Computed values

Formula; Space group; Case; Functional; Remark; Result
HfNb3Si2Ge2; Pm; -; r2SCAN; -; formation energy -0.54 eV per atom
Ir3Ni2Cu; P3m1; -; PBEsol; -; density of states within about 0.2 eV of the Fermi level 1.327 states/eV per atom
CdZn2HgSe3Te; Cc; -; PBEsol; -; theoretical band gap 0.19 eV
Ge2Sn2S3Se; R-3m; -; PET-OMAD-S (machine-learned potential); -; "shear modulus (Hill average) 30.35 GPa; Young's modulus (Hill average) 78.25 GPa; elastic constant C11 97.42 GPa; elastic constant C12 29.46 GPa; elastic constant C13 53.54 GPa; elastic constant C33 93.31 GPa"
C3H20N4Se10; Fmm2; -; DD-r2SCANH; -; theoretical smallest direct gap 2.845 eV
Zr2NiSi; Amm2; -; vdW-DF2; doubtful: it includes the strain energy of another functional's geometry; energy relative to the Pmma order -63.46 meV/atom
Y4CoRh5Sn4; Pm; on the lattice of Sc4CoRh5Sn4; PBEsol; doubtful: the average over energy may be far from the value at the Fermi level itself, and can even change the other way; density of states within about 0.4 eV of the Fermi level 0.549 states/eV per atom
W3Se2Te4; P3m1; +1.6% uniaxial strain along [1-100]; PBEsol; -; hole mass (harmonic mean over directions) 0.625 m_e
La4RuAg2; C2/m; at 6 GPa; PBEsol; -; density of states within about 0.2 eV of the Fermi level 0.805 states/eV per atom
Hg2ZnO3; Cmc21; -; PBEsol; -; formation energy -0.65 eV per atom
SnHfMoS6; P3m1; at 6 GPa; rVV10; -; density of states within about 0.2 eV of the Fermi level 0.220 states/eV per atom
HfZrMo4O16; C2; +1% (001) biaxial strain; evGW0@r2SCAN; -; theoretical band gap 4.83 eV